Computed values

r2SCAN+rVV10 gives Al1 C1 N1 Si1 (P3m1) (remark: no self-trapped carrier was found) an energy gain upon hole self-trapping of 0.00 eV. r2SCAN+rVV10 predicts that Cd1 Hg1 Mg2 S4 (I-42m) (remark: no self-trapped carrier was found) has an energy gain upon hole self-trapping of 0.00 eV. r2SCAN+rVV10 gives Zn2TaN3 (Pmc21) an energy gain upon hole self-trapping of 0.12 eV and an energy of the self-trapped hole level above the valence band maximum of 0.40 eV. r2SCAN+rVV10 gives Se5 Te1 (C2) (remark: no self-trapped carrier was found) an energy gain upon hole self-trapping of 0.00 eV. DFT-r2SCAN gives MgZnSi2P4 (I-4) (remark: no self-trapped carrier was found) an energy gain upon hole self-trapping of 0.00 eV. r2SCAN+rVV10 predicts that B6O (R-3m) (remark: no self-trapped carrier was found) has an energy gain upon hole self-trapping of 0.00 eV. DFT-r2SCAN gives Zn2BeO3 (Imm2) (remark: no self-trapped carrier was found) an energy gain upon hole self-trapping of 0.00 eV. r2SCAN+rVV10 gives CdAlSbS (Cc) (remark: no self-trapped carrier was found) an energy gain upon hole self-trapping of 0.00 eV. r2SCAN+rVV10 gives Hf1 N2 Zn1 (P3m1) (remark: no self-trapped carrier was found) an energy gain upon hole self-trapping of 0.00 eV. DFT-r2SCAN predicts that Cu1 O1 S1 Tb1 (P4/nmm) (remark: no self-trapped carrier was found) has an energy gain upon hole self-trapping of 0.00 eV. r2SCAN+rVV10 gives phosphorus (P) (C2/m) (remark: no self-trapped carrier was found) an energy gain upon hole self-trapping of 0.00 eV. DFT-r2SCAN gives Mg1 O3 Pb1 (R-3) an energy gain upon hole self-trapping of 0.33 eV and an energy of the self-trapped hole level above the valence band maximum of 1.34 eV.